Ca2PF (R-3m, no. 166) was studied in r2SCAN, where its E_f equals -2.22 eV atom⁻¹.
Within r2SCAN, K6Pb2O5 (P-1) is found to have an E_f of -1.39 eV atom⁻¹.